At the DFT (r2SCAN) level, neutral V$_{\mathrm{C}}$ in cubic LiBC$_4$N$_4$ (P$\bar{4}$3m, cubic) (under carbon-rich conditions) shows a defect formation energy of 0.43 eV.